Relaxed structures from a DFT study of interstitial H in amorphous In-Al-Zn oxide (In:Al:Zn = 3:1:2)

They can include metastable forms and reference structures, such as a clean host or a free molecule. Learned potentials proposed many of the starting structures, and made any amorphous part.

A periodic cell (Al11HIn33O88Zn22, charge +1), relaxed in HSE06:
155
Lattice="12.4592 0 0 0 12.4592 0 0 0 12.4592" pbc="T T T"
Al 2.584 9.206 0.016
In 5.857 10.623 0.034
In 2.662 0.225 0.071
O 7.656 12.084 0.076
Zn 12.065 9.721 0.178
Zn 8.878 10.403 0.211
In 4.465 3.567 0.286
O 4.796 12.449 0.298
O 11.104 5.332 0.443
Zn 10.43 7.144 0.392
O 1.926 10.815 0.523
Al 0.385 5.018 0.607
Zn 11.928 12.328 0.602
Zn 8.779 0.938 0.995
O 5.87 2.097 0.971
O 0.347 3.286 1.011
O 8.346 4.099 1.405
O 11.434 8.379 1.416
O 1.332 6.138 1.496
O 10.556 0.782 1.745
O 8.857 6.954 1.724
O 2.901 8.816 1.709
O 5.371 5.768 1.85
In 3.396 6.808 1.751
Al 5.685 0.529 1.892
O 1.694 0.889 1.873
O 3.372 4.123 1.905
Zn 2.051 2.801 1.961
O 12.133 10.947 1.982
Zn 7.103 2.946 2.249
O 9.054 10.175 2.185
O 5.924 11.165 2.204
In 9.9 5.044 2.464
Zn 0.245 7.31 2.483
In 1.549 10.201 2.582
O 7.524 1.022 2.674
In 7.067 6.52 2.767
In 11.947 1.965 2.869
In 9.948 8.407 2.999
O 4.466 0.802 3.161
O 6.17 8.302 3.157
In 10.495 11.483 3.233
In 7.263 10.052 3.42
O 11.031 6.602 3.453
O 10.876 3.568 3.621
In 4.561 4.85 3.613
Zn 2.459 0.729 3.712
O 0.986 8.539 3.748
Zn 4.553 11.286 3.675
O 6.122 3.289 3.81
O 1.278 2.466 3.874
O 3.634 6.824 3.85
O 8.454 5.391 4.032
O 2.626 11.175 4.074
O 11.59 0.45 4.342
Al 7.864 0.743 4.412
O 1.343 5.335 4.392
O 10.751 9.781 4.509
O 8.547 11.556 4.478
O 8.483 8.417 4.677
Zn 12.036 5.696 4.837
O 3.578 3.621 4.929
Al 1.847 3.778 4.881
O 5.912 5.783 4.941
Zn 2.033 7.21 4.918
In 5.045 8.034 4.935
O 5.598 10.207 4.94
In 4.898 1.99 5.023
O 6.333 0.516 5.211
In 7.425 3.986 5.294
Zn 12.296 8.915 5.262
O 8.668 2.104 5.357
Zn 10.518 3.23 5.514
O 3.252 0.802 5.66
In 9.094 6.654 5.72
O 3.102 8.7 6.002
O 0.345 7.237 6.134
In 9.249 9.97 6.088
O 10.704 5.184 6.16
In 2.603 10.814 6.197
O 0.486 10.453 6.276
In 11.901 12.424 6.31
O 5.927 3.221 6.645
O 1.416 3.499 6.572
In 6.029 11.483 6.595
O 7.894 5.385 6.834
O 5.443 7.489 6.944
O 10.04 11.767 6.924
O 11.079 2.059 7.037
In 5.432 5.343 7.017
O 9.999 8.112 7.042
In 2.362 1.719 7.241
In 9.123 1.206 7.435
O 3.349 5.763 7.37
O 7.425 10.08 7.411
O 1.19 0.086 7.485
O 4.182 11.257 7.515
In 11.778 6.401 7.666
Al 2.311 4.444 7.811
O 7.205 0.422 7.865
In 3.441 7.858 7.9
Zn 0.215 9.882 8.069
Zn 6.601 8.393 8.19
Zn 6.481 2.472 8.389
O 3.33 3.118 8.403
Zn 11.943 2.958 8.54
O 0.687 4.871 8.586
O 8.509 2.913 8.686
In 8.327 5.131 8.859
O 2.099 9.518 8.855
O 6.171 4.893 8.974
O 12.129 8.172 8.991
O 10.378 5.879 9.117
O 7.913 7.376 9.192
In 9.908 8.131 9.205
O 4.861 8.786 9.186
In 7.772 11.344 9.182
O 1.032 2.105 9.36
O 12.011 11.129 9.405
H 0.723 5.093 9.534
O 9.356 10.108 9.608
In 4.117 10.766 9.581
In 1.017 0.033 9.67
O 9.531 0.287 9.695
O 2.224 6.956 9.659
Al 1.199 8.368 9.901
O 5.537 1.962 9.974
Zn 3.626 2.089 10.042
Al 10.477 11.317 10.195
O 3.001 12.428 10.246
Zn 9.508 2.151 10.292
O 6.066 11.418 10.348
O 11.201 3.195 10.414
Al 5.568 5.138 10.582
O 3.871 4.844 10.95
Zn 10.587 4.997 10.92
Zn 4.678 8.031 10.982
O 8.61 5.09 11.074
Al 2.548 5.974 11.09
O 5.954 6.705 11.24
O 9.809 7.878 11.278
In 0.707 2.715 11.386
O 1.091 4.977 11.414
In 7.817 7.436 11.362
In 6.415 1.001 11.494
O 1.038 8.851 11.558
O 4.075 9.778 11.618
O 0.522 0.631 11.68
O 6.239 4.077 11.788
O 8.351 2.203 11.865
O 2.9 2.32 11.886
O 10.662 11.006 11.941
O 3.182 7.269 12.118
Al 7.921 3.901 12.175
O 7.348 9.242 12.269

A periodic cell (Al11HIn33O88Zn22, charge -1), relaxed in r2SCAN:
155
Lattice="12.4592 0 0 0 12.4592 0 0 0 12.4592" pbc="T T T"
Zn 8.885 10.336 0.018
In 5.872 10.66 0.018
O 7.613 12.093 0.001
Zn 12.105 9.86 0.092
O 1.558 10.69 0.057
O 4.801 0.018 0.3
In 4.467 3.751 0.509
Zn 11.738 12.437 0.494
H 11.65 5.319 0.561
Zn 8.689 0.944 0.943
O 5.796 2.163 1.069
O 11.475 8.282 1.186
O 0.499 2.924 1.339
O 8.493 3.896 1.377
O 11.79 5.273 1.537
O 8.602 6.831 1.5
O 2.881 9.165 1.639
O 10.421 0.78 1.734
Al 1.194 4.716 1.702
O 5.212 5.582 1.845
O 1.849 6.377 1.76
O 2.074 0.224 1.893
Al 5.637 0.561 1.938
Zn 2.23 2.12 1.91
In 3.787 7.307 1.886
O 12.015 11.018 1.88
O 2.988 3.89 1.999
O 8.978 10.136 2.02
Zn 0.503 7.578 2.156
O 5.876 11.169 2.21
Zn 7.112 2.985 2.312
In 1.525 10.576 2.445
In 9.888 5.014 2.497
In 9.862 8.295 2.614
O 7.452 1.007 2.688
O 5.697 8.228 2.843
In 11.819 1.957 2.92
In 6.976 6.541 2.901
In 10.368 11.422 3.166
O 4.46 0.802 3.253
In 7.183 9.898 3.287
O 0.887 8.804 3.603
O 10.693 3.455 3.731
O 0.973 4.694 3.686
In 4.355 4.899 3.651
O 10.649 6.703 3.732
Zn 4.538 11.198 3.676
O 6.07 3.35 3.847
O 1.275 2.001 3.936
Zn 2.564 0.588 3.996
O 8.34 5.239 3.951
O 3.467 6.891 3.983
O 8.142 8.148 4.182
O 2.661 11.103 4.214
O 11.458 0.36 4.321
Al 7.82 0.674 4.414
O 10.495 9.66 4.389
O 8.45 11.463 4.433
Zn 12.105 5.713 4.585
Al 1.732 3.505 4.718
O 5.805 5.918 4.85
O 3.47 3.569 4.875
Zn 1.977 7.689 4.87
O 5.649 10.103 4.898
In 4.999 8.027 5.002
In 4.909 2.023 5.079
Zn 12.092 8.921 5.109
O 6.289 0.47 5.216
In 7.487 3.892 5.332
O 8.61 2.007 5.395
In 9.183 6.641 5.48
Zn 10.627 3.245 5.623
O 0.331 7.172 5.847
O 3.365 0.834 5.897
O 10.79 5.176 6.039
O 3.097 8.795 6.081
In 9.171 10.044 6.073
O 0.342 10.383 6.258
In 2.492 10.864 6.333
In 11.876 12.439 6.303
O 1.385 3.49 6.44
In 5.965 11.453 6.587
O 5.901 3.26 6.671
O 7.884 5.431 6.738
O 9.826 8.173 6.885
O 9.993 11.804 6.899
In 5.408 5.363 7.012
O 5.453 7.494 7.006
O 11.115 2.067 7.104
O 3.27 5.852 7.196
O 1.22 0.043 7.439
In 2.346 1.801 7.413
O 7.365 10.072 7.398
In 9.114 1.233 7.467
In 11.818 6.31 7.546
O 4.176 11.141 7.554
Al 2.15 4.594 7.707
O 7.145 0.454 7.871
In 3.447 7.83 7.96
Zn 0.188 9.82 8.07
Zn 6.623 8.359 8.28
Zn 6.465 2.454 8.407
O 3.281 3.388 8.384
O 0.575 4.899 8.444
Zn 12.038 3.17 8.559
O 8.464 2.962 8.667
In 8.277 5.204 8.825
O 10.277 5.932 8.933
O 12.08 8.085 8.854
O 2.042 9.318 8.866
O 6.118 4.975 9.015
In 9.821 8.119 9.156
In 7.706 11.368 9.179
O 1.096 2.152 9.335
O 7.878 7.356 9.303
O 4.882 8.731 9.26
O 12.006 11.127 9.353
O 9.345 10.166 9.45
O 9.55 0.367 9.618
In 4.095 10.704 9.602
In 0.924 0.117 9.689
O 2.225 6.746 9.77
Al 1.125 8.105 9.845
O 5.418 2.044 9.943
Al 10.45 11.36 10.083
Zn 3.644 2.784 10.174
O 2.883 12.262 10.206
Zn 9.568 2.238 10.26
O 6.007 11.463 10.334
O 11.236 3.276 10.445
Al 5.654 5.197 10.686
Zn 10.81 5.211 10.75
O 3.943 4.843 11.069
O 8.706 5.097 11.089
Zn 4.872 8.075 11.092
Al 2.544 5.947 11.334
O 9.873 8.176 11.297
O 6.089 6.709 11.43
In 6.31 1.088 11.485
In 0.724 2.894 11.548
O 0.887 8.475 11.535
O 4.041 9.823 11.623
O 0.464 0.773 11.703
O 8.31 2.165 11.764
O 6.295 4.064 11.85
In 8.061 7.261 11.782
O 10.623 11.091 11.836
O 2.949 2.292 11.964
Zn 11.386 7.177 12.005
O 1.409 4.826 12.129
Al 8.002 3.874 12.151
O 3.294 7.375 12.166
O 7.304 9.222 12.218
In 2.679 0.07 12.308
Al 2.494 9.141 12.347

A periodic cell (Al11HIn33O88Zn22, charge -1), relaxed in HSE06:
155
Lattice="12.4592 0 0 0 12.4592 0 0 0 12.4592" pbc="T T T"
In 5.907 10.688 0.006
Zn 12.178 9.848 0.095
O 1.596 10.689 0.091
O 4.715 12.447 0.286
O 7.232 12.408 0.369
In 4.439 3.77 0.53
Zn 11.747 12.414 0.482
H 11.628 5.281 0.579
Zn 8.706 1.016 0.974
O 5.737 2.189 1.084
O 11.461 8.283 1.191
O 0.462 2.917 1.335
O 8.466 3.91 1.38
O 11.761 5.256 1.547
O 8.567 6.839 1.502
O 2.874 9.137 1.64
O 10.442 0.762 1.722
Al 1.173 4.715 1.704
Al 5.789 0.486 1.829
Zn 2.205 2.135 1.847
O 1.833 6.374 1.755
O 2.057 0.239 1.897
O 5.194 5.579 1.867
In 3.771 7.291 1.896
O 12.041 11.006 1.883
O 2.959 3.902 1.995
O 9.012 10.083 1.993
Zn 0.516 7.605 2.146
O 5.887 11.084 2.2
Zn 7.07 2.987 2.314
In 1.554 10.582 2.442
In 9.877 4.976 2.521
In 9.862 8.261 2.65
O 7.501 1.074 2.761
In 11.824 1.933 2.932
In 6.973 6.531 2.915
O 5.701 8.199 2.874
In 10.379 11.397 3.143
O 4.572 0.745 3.209
In 7.201 9.875 3.277
O 0.896 8.816 3.603
O 10.686 3.422 3.73
O 0.957 4.694 3.682
In 4.356 4.911 3.677
O 10.631 6.671 3.736
Zn 4.581 11.209 3.664
Zn 2.633 0.604 3.91
O 1.274 1.984 3.932
O 6.066 3.388 3.864
O 8.329 5.235 3.964
O 3.465 6.89 3.991
O 8.154 8.14 4.177
O 2.684 11.113 4.195
O 11.443 0.337 4.32
Al 7.854 0.682 4.45
O 10.501 9.659 4.396
O 8.467 11.457 4.415
Zn 12.109 5.721 4.603
Al 1.736 3.496 4.678
O 3.473 3.532 4.83
O 5.793 5.925 4.872
Zn 1.983 7.713 4.879
O 5.677 10.1 4.905
In 4.939 1.997 5.009
In 5.002 8.032 5
Zn 12.118 8.959 5.113
O 6.336 0.485 5.272
O 8.623 2.033 5.436
In 7.47 3.899 5.351
In 9.178 6.636 5.489
Zn 10.61 3.249 5.63
O 3.394 0.833 5.855
O 0.322 7.189 5.856
O 10.783 5.184 6.045
O 3.115 8.827 6.068
In 9.185 10.056 6.07
O 0.373 10.409 6.274
In 2.52 10.906 6.304
In 11.878 12.441 6.298
O 1.397 3.514 6.403
In 5.975 11.444 6.588
O 5.884 3.273 6.665
O 7.89 5.431 6.743
O 9.794 8.18 6.883
O 9.995 11.816 6.891
In 5.388 5.366 7.018
O 5.446 7.496 7.003
O 11.117 2.061 7.11
O 3.264 5.877 7.207
In 2.37 1.836 7.331
O 1.234 0.101 7.399
O 7.381 10.089 7.405
In 9.122 1.244 7.472
In 11.795 6.329 7.545
O 4.187 11.156 7.561
Al 2.138 4.615 7.687
O 7.17 0.456 7.883
In 3.447 7.861 7.939
Zn 0.219 9.815 8.086
O 3.261 3.401 8.349
Zn 6.622 8.364 8.27
Zn 6.459 2.433 8.388
O 0.554 4.909 8.396
Zn 12.059 3.164 8.558
O 8.46 2.967 8.664
In 8.259 5.211 8.825
O 2.024 9.249 8.842
O 10.25 5.954 8.926
O 12.05 8.087 8.88
O 6.107 4.99 9.012
In 9.806 8.116 9.175
O 4.876 8.754 9.243
In 7.751 11.381 9.166
O 7.873 7.365 9.315
O 12.029 11.184 9.308
O 1.127 2.176 9.35
O 9.383 10.163 9.443
O 9.546 0.351 9.642
In 4.171 10.739 9.62
In 0.958 0.151 9.656
O 2.195 6.702 9.796
O 5.37 2.056 9.916
Al 1.117 8.069 9.854
Al 10.485 11.362 10.071
Zn 3.589 2.805 10.156
O 2.878 12.219 10.205
Zn 9.558 2.246 10.253
O 11.239 3.272 10.432
O 6.086 11.479 10.357
Al 5.631 5.17 10.68
Zn 10.819 5.206 10.738
O 3.924 4.825 11.086
O 8.661 5.112 11.086
Zn 4.85 8.065 11.067
Al 2.524 5.937 11.36
O 6.051 6.685 11.42
O 9.788 8.223 11.368
In 6.197 1.204 11.525
O 0.927 8.503 11.53
In 0.708 2.882 11.555
O 4.074 9.812 11.616
O 0.462 0.763 11.68
O 8.329 2.185 11.759
O 6.276 4.035 11.84
In 8 7.21 11.787
O 10.664 11.048 11.813
O 2.92 2.291 11.965
Zn 11.314 7.149 12.044
O 1.39 4.808 12.139
Al 7.989 3.877 12.151
O 3.299 7.362 12.173
O 7.311 9.24 12.18
In 2.667 0.065 12.307
Al 2.526 9.141 12.343
Zn 9.129 9.899 12.423

A periodic cell (Al11HIn33O88Zn22, charge -1), relaxed in r2SCAN:
155
Lattice="12.4592 0 0 0 12.4592 0 0 0 12.4592" pbc="T T T"
In 2.689 0.18 0.003
Al 2.565 9.136 0.008
In 5.884 10.6 0.036
O 7.662 12.072 0.032
Zn 12.188 9.85 0.18
Zn 8.901 10.4 0.177
Zn 10.598 7.18 0.327
O 4.833 12.447 0.29
In 4.53 3.67 0.412
O 11.096 5.315 0.44
Zn 11.674 0.036 0.474
O 1.869 10.742 0.475
Al 0.366 4.949 0.676
Zn 8.781 0.939 0.924
O 5.855 2.126 1.005
O 0.302 3.209 1.073
O 8.374 4.046 1.35
O 11.468 8.464 1.394
O 1.218 6.132 1.577
O 8.837 6.958 1.608
In 3.283 6.726 1.744
O 2.826 8.756 1.709
O 1.895 0.821 1.847
O 5.371 5.658 1.786
Al 5.701 0.535 1.901
Zn 2.084 2.72 1.878
O 3.254 4.204 1.915
O 12.113 11.101 1.91
O 10.409 0.815 1.964
O 9.034 10.206 2.15
O 5.907 11.152 2.198
Zn 7.154 2.925 2.259
In 9.895 5.066 2.403
Zn 0.219 7.384 2.525
In 1.515 10.261 2.558
O 7.489 0.992 2.673
In 7.046 6.517 2.725
In 11.91 2.001 2.899
In 9.913 8.431 2.926
O 6.103 8.296 3.066
O 4.506 0.792 3.199
In 10.507 11.516 3.254
In 7.254 10.032 3.401
O 10.989 6.643 3.453
In 4.559 4.852 3.613
Zn 2.49 0.734 3.734
O 10.921 3.665 3.664
Zn 4.541 11.272 3.673
O 1.305 2.422 3.808
O 6.147 3.307 3.8
O 3.585 6.806 3.832
O 0.973 8.606 3.764
O 8.444 5.398 3.973
O 2.623 11.19 4.075
O 11.664 0.461 4.384
Al 7.893 0.748 4.413
O 1.324 5.301 4.417
O 10.728 9.777 4.469
O 8.546 11.548 4.49
O 8.433 8.428 4.597
Al 1.845 3.722 4.841
Zn 11.993 5.619 4.784
O 3.582 3.6 4.891
O 5.904 5.842 4.89
Zn 1.998 7.2 4.937
In 5.014 8.039 4.899
O 5.61 10.202 4.92
In 4.92 1.988 5.031
O 6.373 0.531 5.238
O 8.706 2.126 5.316
In 7.469 3.982 5.297
Zn 12.239 8.905 5.266
Zn 10.51 3.214 5.549
O 3.293 0.794 5.716
In 9.115 6.682 5.667
O 3.087 8.73 5.953
O 10.669 5.177 6.14
O 0.307 7.24 6.094
In 9.23 10.011 6.069
In 2.567 10.863 6.222
O 0.433 10.454 6.255
In 11.929 0.012 6.366
O 1.431 3.378 6.505
O 5.916 3.239 6.62
In 6.027 11.485 6.595
O 7.855 5.45 6.784
O 5.426 7.502 6.928
O 10.042 11.796 6.934
In 5.375 5.345 6.974
O 9.947 8.171 6.985
O 11.129 2.072 7.074
O 3.26 5.821 7.182
In 2.443 1.722 7.36
O 7.402 10.052 7.405
O 1.3 0.011 7.479
O 4.199 11.201 7.527
In 9.177 1.237 7.588
Al 2.191 4.521 7.702
In 11.871 6.291 7.683
O 7.203 0.412 7.885
In 3.421 7.866 7.858
Zn 0.18 9.836 8.023
Zn 6.598 8.351 8.198
O 3.353 3.316 8.332
Zn 6.492 2.442 8.353
Zn 12.079 3.124 8.487
O 0.645 4.844 8.48
O 8.426 2.963 8.573
In 8.316 5.101 8.806
O 2.082 9.475 8.799
O 6.134 4.961 8.937
O 12.117 8.147 8.948
O 10.338 5.877 9.066
In 9.897 8.087 9.146
O 7.891 7.357 9.22
O 4.859 8.716 9.212
In 7.754 11.307 9.18
O 1.121 2.064 9.3
O 12.018 11.111 9.358
O 2.239 6.932 9.616
O 9.355 10.075 9.564
In 4.117 10.688 9.587
O 9.552 0.268 9.65
In 1.058 12.451 9.673
O 5.454 1.967 9.89
Al 1.187 8.324 9.857
Zn 3.7 2.719 10.113
Al 10.483 11.273 10.146
O 6.051 11.392 10.35
O 2.973 12.214 10.332
O 11.276 3.221 10.378
Al 5.584 5.17 10.558
Zn 9.892 1.857 10.753
O 3.877 4.805 10.848
Zn 10.602 4.989 10.846
Al 2.501 5.902 11.016
Zn 4.686 7.976 11.017
O 8.616 5.1 11.066
O 9.876 7.847 11.235
In 0.75 2.72 11.342
O 5.977 6.684 11.317
In 6.346 1.006 11.434
In 7.888 7.364 11.431
O 1.15 4.892 11.547
O 1.037 8.783 11.52
O 0.615 0.628 11.688
O 6.228 4.061 11.736
O 4.094 9.699 11.674
O 8.23 2.175 11.78
O 2.957 2.388 11.906
O 10.669 10.95 11.889
H 10.614 1.187 12.092
Al 7.915 3.875 12.116
O 3.153 7.163 12.103
O 7.39 9.222 12.245

A periodic cell (Al11HIn33O88Zn22, charge -1), relaxed in HSE06:
155
Lattice="12.4592 0 0 0 12.4592 0 0 0 12.4592" pbc="T T T"
In 2.705 0.185 0.004
Al 2.58 9.158 0.017
In 5.89 10.599 0.024
O 7.665 12.079 0.037
Zn 12.164 9.812 0.191
Zn 8.895 10.402 0.204
O 4.853 12.438 0.281
In 4.504 3.6 0.377
O 11.082 5.323 0.442
Zn 10.501 7.173 0.359
Zn 11.7 0.01 0.48
O 1.928 10.759 0.517
Al 0.347 4.954 0.662
Zn 8.821 0.946 0.898
O 5.862 2.11 0.996
O 0.287 3.217 1.061
O 8.375 4.059 1.354
O 11.441 8.441 1.395
O 1.224 6.109 1.571
In 3.286 6.705 1.736
O 8.853 6.965 1.672
O 2.817 8.726 1.702
O 1.95 0.859 1.832
O 5.383 5.706 1.825
Al 5.735 0.517 1.893
Zn 2.054 2.765 1.888
O 3.289 4.21 1.881
O 12.135 11.067 1.915
O 10.449 0.8 1.966
O 9.048 10.195 2.176
O 5.932 11.137 2.188
Zn 7.15 2.922 2.252
In 9.883 5.07 2.433
Zn 0.215 7.372 2.499
In 1.536 10.239 2.561
O 7.51 0.996 2.671
In 7.058 6.531 2.726
In 11.883 2.009 2.931
In 9.93 8.431 2.964
O 6.145 8.298 3.131
O 4.543 0.777 3.192
In 10.528 11.508 3.254
In 7.269 10.044 3.421
O 10.998 6.636 3.453
In 4.574 4.857 3.608
Zn 2.514 0.735 3.705
O 10.883 3.654 3.669
Zn 4.562 11.275 3.668
O 1.283 2.436 3.791
O 6.151 3.308 3.797
O 3.602 6.809 3.825
O 0.969 8.592 3.752
O 8.428 5.417 3.993
O 2.635 11.18 4.067
O 11.668 0.449 4.392
Al 7.892 0.757 4.416
O 1.326 5.31 4.419
O 10.744 9.79 4.482
O 8.552 11.557 4.491
O 8.467 8.44 4.63
O 3.575 3.579 4.832
Al 1.845 3.731 4.818
Zn 12.005 5.67 4.812
O 5.88 5.805 4.939
Zn 2.005 7.203 4.919
In 5.014 8.031 4.909
O 5.614 10.208 4.929
In 4.928 1.989 5.014
O 6.376 0.537 5.245
O 8.688 2.142 5.324
In 7.438 4.001 5.3
Zn 12.269 8.923 5.272
Zn 10.486 3.242 5.57
O 3.292 0.804 5.689
In 9.11 6.686 5.695
O 3.093 8.728 5.957
O 10.672 5.201 6.148
O 0.306 7.244 6.11
In 9.243 10.014 6.072
In 2.58 10.853 6.204
O 0.46 10.463 6.275
In 11.924 0.011 6.369
O 1.433 3.388 6.479
O 5.899 3.239 6.62
In 6.029 11.491 6.592
O 7.87 5.439 6.791
O 5.408 7.495 6.927
O 10.047 11.798 6.929
In 5.359 5.337 6.994
O 9.948 8.182 6.996
O 11.116 2.072 7.078
O 3.26 5.812 7.212
In 2.422 1.727 7.307
O 7.403 10.07 7.4
O 1.281 0.043 7.479
O 4.196 11.212 7.515
In 9.175 1.235 7.577
Al 2.181 4.511 7.694
In 11.873 6.3 7.698
O 7.214 0.405 7.878
In 3.409 7.863 7.856
Zn 0.203 9.853 8.053
Zn 6.583 8.37 8.172
Zn 6.501 2.433 8.35
O 3.331 3.286 8.302
Zn 12.066 3.118 8.509
O 0.635 4.838 8.457
O 8.433 2.956 8.562
In 8.316 5.087 8.803
O 2.085 9.455 8.799
O 6.139 4.952 8.941
O 12.12 8.148 8.968
O 10.329 5.88 9.059
In 9.9 8.089 9.143
O 7.89 7.375 9.18
O 4.838 8.729 9.194
In 7.769 11.312 9.169
O 1.112 2.077 9.322
O 12.022 11.142 9.367
O 9.542 0.258 9.645
O 2.236 6.928 9.629
O 9.361 10.075 9.565
In 4.13 10.697 9.578
In 1.059 0.018 9.677
O 5.474 1.971 9.909
Al 1.194 8.322 9.872
Zn 3.704 2.705 10.079
Al 10.484 11.275 10.153
O 6.067 11.386 10.335
O 2.959 12.184 10.336
O 11.261 3.22 10.398
Al 5.578 5.162 10.559
Zn 9.867 1.864 10.74
O 3.871 4.788 10.824
Zn 10.579 4.997 10.853
O 8.588 5.092 11.045
Al 2.499 5.884 11.017
Zn 4.636 7.961 10.988
O 9.841 7.804 11.22
O 5.961 6.694 11.275
In 7.844 7.406 11.343
In 6.357 0.999 11.442
In 0.737 2.717 11.354
O 1.143 4.883 11.54
O 1.058 8.819 11.525
O 0.617 0.633 11.694
O 4.11 9.692 11.675
O 8.213 2.196 11.78
O 6.206 4.086 11.772
O 2.96 2.371 11.875
O 10.67 10.93 11.89
H 10.542 1.123 12.09
Al 7.898 3.891 12.124
O 3.153 7.139 12.102
O 7.388 9.223 12.245

A periodic cell (Al11HIn33O88Zn22, charge -1), relaxed in r2SCAN:
155
Lattice="12.4592 0 0 0 12.4592 0 0 0 12.4592" pbc="T T T"
In 5.816 10.582 0.015
In 2.638 0.152 0.083
Zn 12.089 9.801 0.123
O 7.677 12.094 0.08
In 4.453 3.455 0.244
Zn 8.904 10.423 0.207
Zn 10.563 7.166 0.338
O 4.794 12.419 0.302
O 11.095 5.331 0.476
O 1.822 10.717 0.458
Zn 11.918 12.367 0.644
Al 0.368 4.969 0.696
Zn 8.801 0.933 1.005
O 5.905 2.058 0.987
O 0.299 3.235 1.14
O 8.339 4.131 1.441
O 11.482 8.445 1.393
In 3.332 6.665 1.585
O 8.855 7.014 1.62
O 2.816 8.691 1.622
O 1.269 6.045 1.668
O 10.546 0.823 1.773
O 5.355 5.718 1.786
Al 5.698 0.49 1.883
O 1.754 0.858 1.881
O 3.339 4.105 1.852
Zn 2.067 2.762 2.045
O 12.123 11.007 2.023
O 9.06 10.228 2.185
O 5.935 11.14 2.197
Zn 7.128 2.932 2.253
In 9.886 5.104 2.464
Zn 0.25 7.36 2.494
In 1.542 10.153 2.527
In 7.042 6.54 2.632
O 7.553 1.008 2.693
In 11.895 2.038 2.913
In 9.964 8.456 2.963
O 4.486 0.773 3.144
O 6.121 8.298 3.102
In 10.492 11.533 3.274
O 11.024 6.646 3.429
In 7.264 10.035 3.429
In 4.537 4.849 3.568
Zn 2.448 0.68 3.732
O 10.839 3.649 3.668
Zn 4.546 11.253 3.651
O 6.14 3.28 3.802
O 3.547 6.783 3.76
O 0.999 8.553 3.755
O 1.247 2.393 3.942
O 8.369 5.468 3.987
O 2.635 11.129 3.991
O 11.519 0.538 4.387
Al 7.889 0.77 4.439
O 10.753 9.804 4.508
O 8.558 11.578 4.52
O 8.449 8.504 4.629
O 3.59 3.501 4.749
O 1.3 5.196 4.702
Zn 11.981 5.701 4.84
Zn 2.001 7.136 4.932
In 4.965 8.011 4.871
O 5.599 10.202 4.922
In 4.899 1.937 4.98
Al 1.889 3.617 5.03
O 5.831 5.784 4.95
O 6.36 0.517 5.231
In 7.367 4.04 5.306
Zn 12.331 9.01 5.251
O 8.645 2.158 5.383
O 3.277 0.651 5.628
Zn 10.442 3.317 5.559
In 8.946 6.734 5.692
O 3.072 8.742 5.922
O 10.509 5.284 6.069
O 0.272 7.321 6.062
In 9.268 10.046 6.1
In 2.609 10.907 6.159
O 0.49 10.559 6.255
In 11.977 0.139 6.361
In 6.012 11.47 6.594
O 5.849 3.249 6.684
O 1.855 3.282 6.753
O 7.77 5.455 6.86
O 5.434 7.555 6.913
O 10.095 11.833 6.943
In 5.365 5.401 7.041
O 9.885 8.152 7.048
O 11.073 2.154 7.055
O 3.245 5.862 7.103
O 7.418 10.093 7.432
O 1.272 0.19 7.51
In 9.147 1.246 7.481
In 2.913 1.586 7.508
O 4.198 11.166 7.548
In 11.608 6.519 7.587
Al 1.993 4.776 7.72
In 3.387 7.897 7.829
O 7.193 0.458 7.869
Zn 0.205 9.991 8.05
O 0.289 4.918 8.061
Zn 6.561 8.4 8.224
Zn 6.466 2.429 8.364
Zn 12.025 3.171 8.497
O 8.454 2.977 8.707
O 2.073 9.512 8.828
In 8.25 5.206 8.896
O 12.046 8.281 8.915
O 6.078 5.022 9.045
O 10.259 5.991 9.14
In 9.851 8.206 9.236
O 4.816 8.663 9.227
In 7.723 11.369 9.199
O 2.597 4.35 9.324
O 7.855 7.448 9.288
O 1.032 2.235 9.438
O 11.996 11.215 9.397
H 2.137 3.505 9.516
O 2.12 6.916 9.486
In 1.007 0.145 9.635
O 9.341 10.188 9.627
In 4.054 10.632 9.599
O 9.506 0.36 9.691
Al 1.128 8.325 9.819
Zn 3.708 1.658 9.963
O 5.585 1.98 10.006
Al 10.47 11.399 10.199
Zn 9.531 2.221 10.283
O 11.176 3.244 10.429
O 6.012 11.385 10.355
O 2.929 12.225 10.367
Al 5.62 5.176 10.725
Al 2.478 5.678 10.754
Zn 10.627 5.05 10.859
Zn 4.595 7.888 11.014
O 8.64 5.166 11.137
O 3.993 4.938 11.275
O 9.852 8.033 11.333
O 6.007 6.732 11.424
In 6.486 1.024 11.516
In 0.663 2.727 11.452
O 1.073 4.878 11.545
In 7.882 7.443 11.502
O 0.931 8.815 11.469
O 4.041 9.686 11.638
O 0.48 0.642 11.696
O 2.943 2.208 11.789
O 6.321 4.006 11.799
O 8.436 2.221 11.905
O 2.984 7.186 11.943
O 10.654 11.079 11.948
Al 7.99 3.918 12.198
O 7.373 9.274 12.337
Al 2.495 9.071 12.389
